{"formula": "ZrN", "sg": "Fm-3m", "case": "dissolved Ti, rich limits set by the pure elements or spontaneous vacancies, ignoring other compounds", "xc": "RPBE on r²SCAN geometries", "remark": "not checked against measurements", "equilibrium activation energy of diffusion as an interstitial, from its most stable site (Zr-rich) [eV]": 8.65, "equilibrium activation energy of diffusion as an interstitial, from its most stable site (N-rich) [eV]": 10.62}
{"formula": "NTi", "sg": "Fm-3m, No. 225", "case": "Cu in solid solution, rich limits from the elemental reference phases or the onset of spontaneous vacancy formation, neglecting secondary compound phases", "xc": "PBEsol on r²SCAN geometries", "remark": "not checked against measurements", "equilibrium activation energy of diffusion as an interstitial, from its most stable site (Ti-rich) [eV]": 5.50, "equilibrium activation energy of diffusion as an interstitial, from its most stable site (N-rich) [eV]": 7.68}
{"formula": "CW2", "sg": "P-31m, No. 162", "case": "Al in solid solution, rich limits from the elemental reference phases or the onset of spontaneous vacancy formation, neglecting secondary compound phases", "xc": "optB86b-vdW on r²SCAN geometries", "remark": "not checked against measurements", "equilibrium activation energy of diffusion as an interstitial, from its most stable site (W-rich) [eV]": 5.30, "equilibrium activation energy of diffusion as an interstitial, from its most stable site (C-rich) [eV]": 5.38}
{"formula": "MoSi2", "sg": "I4/mmm", "case": "dissolved Zn, rich limits set by the pure elements or spontaneous vacancies, ignoring other compounds", "xc": "PBEsol on r²SCAN geometries", "remark": "not checked against measurements; may not be converged with the cell's size; this route is in doubt", "equilibrium activation energy of diffusion as an interstitial, from its most stable site (Mo-rich) [eV]": 6.93, "equilibrium activation energy of diffusion as an interstitial, from its most stable site (Si-rich) [eV]": 6.03}
{"formula": "WSi2", "sg": "I4/mmm", "case": "dissolved Mo, rich limits set by the pure elements or spontaneous vacancies, ignoring other compounds", "xc": "RPBE on r²SCAN geometries", "remark": "not checked against measurements; may not be converged with the cell's size; this route is in doubt", "equilibrium activation energy of diffusion as an interstitial, from its most stable site (W-rich) [eV]": 9.51, "equilibrium activation energy of diffusion as an interstitial, from its most stable site (Si-rich) [eV]": 10.41}
{"formula": "NTa", "sg": "P-6m2, No. 187", "case": "Ni in solid solution, rich limits from the elemental reference phases or the onset of spontaneous vacancy formation, neglecting secondary compound phases", "xc": "optB86b-vdW on r²SCAN geometries", "remark": "not checked against measurements", "equilibrium activation energy of diffusion as an interstitial, from its most stable site (Ta-rich) [eV]": 7.10, "equilibrium activation energy of diffusion as an interstitial, from its most stable site (N-rich) [eV]": 9.77}
{"formula": "TaC", "sg": "Fm-3m", "case": "dissolved Si, rich limits set by the pure elements or spontaneous vacancies, ignoring other compounds", "xc": "optB86b-vdW on r²SCAN geometries", "remark": "not checked against measurements", "equilibrium activation energy of diffusion as an interstitial, from its most stable site (Ta-rich) [eV]": 7.69, "equilibrium activation energy of diffusion as an interstitial, from its most stable site (C-rich) [eV]": 8.28}
{"formula": "Ti2N", "sg": "P42/mnm", "case": "dissolved Ag, rich limits set by the pure elements or spontaneous vacancies, ignoring other compounds", "xc": "optB86b-vdW on r²SCAN geometries", "remark": "not checked against measurements", "equilibrium activation energy of diffusion as an interstitial, from its most stable site (Ti-rich) [eV]": 1.48, "equilibrium activation energy of diffusion as an interstitial, from its most stable site (N-rich) [eV]": 3.65}
{"formula": "NW", "sg": "Pm-3m, No. 221", "case": "Mo in solid solution, rich limits from the elemental reference phases or the onset of spontaneous vacancy formation, neglecting secondary compound phases", "xc": "DFT (r2SCAN)", "remark": "not checked against measurements; this route is in doubt", "equilibrium activation energy of diffusion as an interstitial, from its most stable site (W-rich) [eV]": 5.90, "equilibrium activation energy of diffusion as an interstitial, from its most stable site (N-rich) [eV]": 6.86}
{"formula": "Ta", "sg": "Im-3m", "case": "dissolved Mn", "xc": "DFT (r2SCAN)", "remark": "this method missed its lab check; this route is in doubt", "equilibrium activation energy of diffusion as an interstitial, from its most stable site [eV]": 3.14}
{"formula": "Si2Ta", "sg": "P6_222, No. 180", "case": "Au in solid solution, rich limits from the elemental reference phases or the onset of spontaneous vacancy formation, neglecting secondary compound phases", "xc": "RPBE on r²SCAN geometries", "remark": "not checked against measurements", "equilibrium activation energy of diffusion as an interstitial, from its most stable site (Ta-rich) [eV]": 4.91, "equilibrium activation energy of diffusion as an interstitial, from its most stable site (Si-rich) [eV]": 4.24}
{"formula": "N3Nb4", "sg": "I4/mmm, No. 139", "case": "Cu in solid solution, rich limits from the elemental reference phases or the onset of spontaneous vacancy formation, neglecting secondary compound phases", "xc": "RPBE on r²SCAN geometries", "remark": "not checked against measurements; this route is in doubt", "equilibrium activation energy of diffusion as an interstitial, from its most stable site (Nb-rich) [eV]": 4.27, "equilibrium activation energy of diffusion as an interstitial, from its most stable site (N-rich) [eV]": 5.64}
{"formula": "Si3Ti5", "sg": "P6_3/mcm, No. 193", "case": "Li in solid solution, rich limits from the elemental reference phases or the onset of spontaneous vacancy formation, neglecting secondary compound phases", "xc": "optB86b-vdW on r²SCAN geometries", "remark": "not checked against measurements", "equilibrium activation energy of diffusion as an interstitial, from its most stable site (Ti-rich) [eV]": 0.64, "equilibrium activation energy of diffusion as an interstitial, from its most stable site (Si-rich) [eV]": 1.85}